Calculated properties

According to SOGGA, Pb substituting for Nb in NbCrN (P4/nmm) (1 in 8) has a D(E) averaged from about 0.4 eV below to about 0.4 eV above E$_F$ of 0.485 states/eV per atom.

According to HSE06 hybrid DFT, neutral Te$_\text{Ca}$ in CaY$_2$Te$_3$ (P$\bar{3}$m1) (24-atom cell, from the pure elements) (remark: doubtful: it includes the strain energy of another functional's geometry) has an E$_f$ of 2.3 eV.

At the GGA-PBEsol level, BaCuBiSe$_3$ (P2$_1$/m) shows a modulus of rigidity (Hill average) of 23.34 GPa, a Young's modulus (Voigt–Reuss–Hill average) of 59.37 GPa, a polycrystalline Poisson's ratio ν (Hill average) of 0.272, a longitudinal acoustic velocity (polycrystalline average) of 3.364 km/s and a shear sound speed (polycrystalline) of 1.884 km/s.

At the WC level, Mg$_\text{Na}$ in double perovskite Rb$_2$NaInF$_6$ (1 in 4) (remark: doubtful) shows a net μ$_{spin}$ per cell of 0.311 μ_B and a largest local magnetic moment (spin contribution) of 0.038 μ_B.

According to GGA-PBEsol, Nb$_5$Ge (Cmmm) has a D(E) averaged from about 0.4 eV below to about 0.4 eV above E$_F$ of 0.862 states/eV per atom.

According to r2SCAN meta-GGA, Co$_\text{Fe}$ in NaFeS$_2$O$_8$ (C2/m) (1 in 4) (remark: not the ground state) has a unit-cell parameter a of 8.001 Å, a lattice constant b of 5.199 Å, a c of 7.067 Å, an average bond length at the dopant site (6 nearest neighbors) of 1.992 Å and a relative change in volume per atom of -0.502 %.

At the GGA-PBEsol level, a neutral Sb interstitial in In5GaAs2Sb4 (Pm) (24-atom cell) shows a maximum host-atom displacement of 2.787 Å.

According to HSE06 hybrid DFT, Ti$_\text{Sc}$ in thortveitite-type scandium pyrogermanate (C2/m) (1 in 6) has a net μ$_{spin}$ per cell of 1 μ_B and a largest local magnetic moment (spin contribution) of 0.731 μ_B.